Simulation summary

Al₂Y [P6₃/mmc, #194] was studied in HSEsol+SOC, where its calculated E_g equals 0.00 eV. As measured, Al2Y (Fd-3m) has a band gap of 0 eV (a metal, no gap). HfSSe [P3m1] (-4.5% biaxial strain in the (0001) plane) was studied in rev-vdW-DF2, where its calculated E_g equals 0.00 eV.